| compound | symmetry | system | functional | remark | result |
|---|---|---|---|---|---|
| ordered GaMo₀.₅W₀.₅O₄F | P4̄m2 | -0.8% uniaxial strain along [100] | DFT (r2SCAN) | - | E(ε) − E(0) 0.499 meV/atom; longitudinal stress in uniaxial tension (+) or compression (−) -1.523 GPa |
| Pt-Co-In compound Pt₂CoIn | P4/mmm | - | MS1 | - | computed bandgap 0.00 eV |
| KGeF3 | P21/m | - | MGGAC | doubtful | electron effective mass m* 1.37 m₀ |
| ordered IrBiTe₀.₂₅Se₀.₇₅ | R3 | - | PET-OMAD-S (machine-learned potential) | - | formation energy -0.24 eV atom⁻¹ |